{"formula": "monoclinic HfO2", "sg": "P21/c", "case": "F on O's site next to Sn on Hf's site, charge 0, spin 1/2, on the O site with 3 Hf at a mean 2.08 Å, about C1 symmetry, nucleus: O with 3 Hf at 2.13 to 2.21 Å and 1 Sn at 2.21 Å, 2.21 Å from the atom with the most spin", "xc": "PBEsol on HSE06 geometries", "remark": "this charge is never the stable one", "¹⁷O A_iso [MHz]": -80.7, "uniaxial hyperfine constant b of the oxygen-17 nucleus (A∥ = a + 2b) [MHz]": -12.1, "C_Q(¹⁷O) [MHz]": -1.33, "local spin population from Voronoi analysis [electrons]": 0.090}